At the r2SCAN+rVV10 level, the reaction O-H* + Hf(MeCp)2Me(OMe) → O-Hf(MeCp)2Me* + MeOH (Hf(MeCp)2Me(OMe) = methoxo(methyl)bis(methylcyclopentadienyl)hafnium) on α-cristobalite SiO2(101) with 4.9 single silanols per nm² (1.63 nm² cell) shows a length of the new Hf-O bond in the product of 2.00 Å.
At the r2SCAN+rVV10 level, the reaction O-H* + Hf(NMe2)4 → O-Hf(NMe2)3* + HNMe2 (Hf(NMe2)4 = tetrakis(dimethylamido)hafnium) on Si0.5Ge0.5(100) with OH on the Si end and H on the Ge end of each dimer, placed on alternate sides of the row (A = 1.22 nm² per cell) (remark: one random arrangement of the alloy) shows a length of the new Hf-O bond in the product of 1.98 Å.